formula  case  theory  remark  result
the gas-phase reaction W(CO)5(NH3) → W(CO)5 + NH3  -  PBE0-D3(BJ)  this method missed its lab check  bond dissociation enthalpy (BDE) at 298 K 138.4 kJ/mol; reaction entropy at 298 K and 1 bar 142 J/(mol K)
a-SiO2 slab with 4.1 surface OH per nm²  reaction [C4H12NSi]* + Ru(cymene)(chd) → [C4H12NSi]Ru(cymene)* + chd (Ru(cymene)(chd) = (1,3-cyclohexadiene)(p-cymene)ruthenium) at a full inhibitor layer of bis(dimethylamino)dimethylsilane (bound by SiMe2(NMe2)2 + H* → SiC4H12N* + C2H7N; 2.1 per nm²), surface cell area 1.45 nm², p = 10 Pa  transition-state theory on rev-vdW-DF2//r2SCAN+rVV10  not checked against measurements; no saddle was found; one patch of a glass that a learned potential made; the products lie above the transition state; the slab has a lower form; with estimated vibrations  log10 of the probability of reaction per gas-surface collision at 250 °C -28.5
Si2=N• dangling bond near the Si2N2O/Si(001) interface  4.6 Å into the amorphous Si2N2O from interface 1, total charge 0, reaction: N-H + H′2 → N-H′ + HH′  RPBE  one path at one site in one model; not checked against measurements  reaction energy 0.00 eV
centrosymmetric orthorhombic (Pbcn) Hf0.5Zr0.5O2 with Sn dopants on 18.8% of the metal sites  zero external stress, random alloy modelled by one Hf13Zr13Sn6O64 SQS  r2SCAN+rVV10  not checked against measurements  relative energy (polar Pca2_1 phase = 0) 14.3 meV per formula unit